DFT results

* YMg₂Ni₉ (R3̄m): r²SCAN pressure coefficient dω/dp of the highest optical phonon 4.9 cm-1/GPa, mode Grüneisen parameter γ(ω_max) 2.14, minimum mode Grüneisen parameter for frequencies at or above 50 cm-1 -0.1, volumetric elastic modulus 148 GPa